Simulation summary

amorphous indium gallium zinc oxide with an atomic ratio of In:Ga:Zn = 1:1:4, O atom (bonded to 4 Zn; 3.21 Å from the defect) at interstitial H (charge -1; as a hydroxyl; nearest metals Ga at 2.4 Å, Zn at 2.5 Å, Zn at 2.6 Å, Ga at 2.8 Å and Ga at 3.0 Å) / LAK on r2SCAN geometries (remark: such values missed their lab check; a learned potential made the glass; it may ionize in a larger cell; metals trap two of the electrons, and in HSE06 such forms are almost never as stable as charge +1; the sign means little, as η is near 1) / C_Q(¹⁷O): -2.50 MHz